Computed values

- MoRuIrO6 in P3m1, +1% biaxial strain in the (0001) plane: r2SCAN+SOC electronic DOS in a window of about ±0.2 eV centered on the Fermi energy 0.259 states/eV per atom, maximum atom-resolved spin moment 1.737 μ_B, magnitude of the largest atomic orbital magnetic moment 0.060 μ_B
- orthorhombic Mg3Zn2O5 in Immm: PBEsol calculated direct gap Eg,dir 2.936 eV
- ScInSe2 in P63/mmc: r2SCAN (remark: without LO-TO splitting) highest optical phonon frequency at Γ 294 1/cm
- tetragonal Au2Cu3 in I4/mmm, at 6 GPa: AM05 electronic DOS in a window of about ±0.2 eV centered on the Fermi energy 0.290 states/eV per atom
- Heusler MnCo2Sn: OFR2 magnetic moment per atom 1.26 μB per atom; vs expt.: saturation moment per atom = 1.27 μB
- triclinic Ag2Zn2AlGaS6 in P1: r2SCAN+D4 average volume per atom 20.5 Å3/atom
- Ti3PdAg2 in P4/mmm: r2SCAN (ρλ)_avg over directions 10.36 10⁻¹⁶ Ω m², basal-plane ρλ 9.573 10⁻¹⁶ Ω m², ρλ along the c-axis 12.41 10⁻¹⁶ Ω m²
- SnSi5 in I-4m2: PET-OMAD-S (machine-learned potential) arithmetic mean of the Voigt and Reuss shear moduli 37.81 GPa, VRH Young's modulus 97.36 GPa, stiffness matrix element C11 135.9 GPa, stiffness matrix element C12 38.06 GPa, stiffness matrix element C13 57.11 GPa, stiffness matrix element C33 111.2 GPa
- monoclinic TlInSe2O6F2 in Pm: SevenNet-l3i5 (machine-learned potential) maximum zone-centre vibrational frequency of the computational cell 786.4 1/cm
- rhombohedral Hg2STe in R3m: PET-OMAD-S (machine-learned potential) average volume per atom 29.9 Å3/atom
- trigonal RbLiZrF6 in P312: HSE06 (remark: without LO-TO splitting) highest optical phonon frequency at Γ 580 1/cm
- triclinic AlPSSe3 in P1: r2SCAN (remark: doubtful) direction-averaged hole mass mh (harmonic mean) 0.880 m_e
- monoclinic Cs2SiGeH6 in Pm: mBJ me* 0.89 m_e
- cubic TiPd7 in Fm-3m, +3% biaxial strain in the (001) plane: SCAN+rVV10 electronic DOS in a window of about ±0.2 eV centered on the Fermi energy 0.981 states/eV per atom
- trigonal Co2Si2Ge in P-3m1: PBEsol electronic DOS in a window of about ±0.2 eV centered on the Fermi energy 0.344 states/eV per atom, arithmetic mean of the Voigt and Reuss shear moduli 71.30 GPa, VRH Young's modulus 189.7 GPa, stiffness matrix element C11 262.2 GPa, stiffness matrix element C12 137.4 GPa, stiffness matrix element C13 143.9 GPa
- PdNiGe in P4/nmm: HSE06 formation energy per atom -0.58 eV/atom
- AgHgBi2As2 in Pm: AM05 average volume per atom 24.4 Å3/atom
- monoclinic Sn2PtS4Se2 in C2/m, +1% biaxial strain in the (100) plane, other dimensions held: rVV10 strain-induced change in total energy 1.681 meV per atom, average in-plane normal stress (+ tensile, − compressive) 1.127 GPa
- monoclinic SrIn2I4 in C2/m, -2.4% biaxial strain in the (010) plane, other dimensions held: r2SCAN+rVV10 calculated energy gap 2.33 eV
- ZrOsIrAl in F-43m: PET-OMAD-S (machine-learned potential) (remark: without LO-TO splitting) highest optical phonon frequency at Γ 284 1/cm
- monoclinic Sr2PbSnO6 in P21/c: vdW-DF-C09 calculated energy gap 1.20 eV
- monoclinic Sc2Cu2S2TeSe in Cm: r2SCAN (remark: without LO-TO splitting) highest optical phonon frequency at Γ 311 1/cm
- tetragonal BaYF5 in P4/mmm, -1.5% biaxial strain in the (001) plane: HSE06+BSE ground-state direct-exciton binding energy 1.199 eV, refractive index n at 589 nm with electron-hole interaction 1.688
- trigonal HfW3C2As2 in P3m1: MACE-MPA-0 (machine-learned potential) formation energy per atom -0.26 eV/atom
- BaAu2In in R-3m: r2SCAN+rVV10 electronic DOS in a window of about ±0.2 eV centered on the Fermi energy 0.497 states/eV per atom, mean Fermi velocity ⟨vF⟩ 6.818 10⁵ m/s
- monoclinic Ca2ZnCd3Ga2Al2 in C2: N12 calculated energy gap 0.00 eV
- alpha-SnS, -0.75% uniaxial strain along [010]: HSE06 calculated energy gap 1.30 eV; vs expt.: unstrained SnS (Pnma): band gap = 1.1 eV
- rhombohedral Ba2SrRe2O8 in R-3m: r2SCAN (remark: not the ground state) formation energy per atom -2.30 eV/atom
- ZrPt6Si4 in P-6m2, on the lattice of ZrNi6Si4: PBEsol (remark: without LO-TO splitting) highest optical phonon frequency at Γ 649 1/cm
- hexagonal CdSnSSe in P-6m2: PBEsol (remark: without LO-TO splitting) highest optical phonon frequency at Γ 220 1/cm
- monoclinic Ag2LaYSe4 in P2/m, on the lattice of Na2LaYSe4: PBEsol (remark: without LO-TO splitting) highest optical phonon frequency at Γ 173 1/cm
- Mg3CdTe2S2 in Cmm2: LDA formation energy per atom -0.97 eV/atom